Simulation summary

1. Si vacancy near the interface of SiO2 on Si(001) under 1.5% biaxial tension, 2.1 Å into the Si from interface 1, at a site bonded to 4 Si: DFT-HSE06 (remark: one site in one model; one charge is only metastable; the defect moves or rebonds away from this site; includes a wider rearrangement of the stack; a lower state of another sort isn't counted; this method missed its lab check) Fermi energy relative to the Si VBM at which charge states 0 and -1 are equally stable 1.05 eV, separation of the Si conduction-band bottom from the 0/-1 charge-state transition level, E_CBM − ε -0.18 eV, trap energy E_T − E_V for the 0/-1 transition, with respect to the a-SiO₂ valence band 4.57 eV, CTL (0/-1) depth below the a-SiO₂ CBM 2.91 eV, Fermi energy relative to the Si VBM at which charge states -1 and -2 are equally stable 1.08 eV, separation of the Si conduction-band bottom from the -1/-2 charge-state transition level, E_CBM − ε -0.21 eV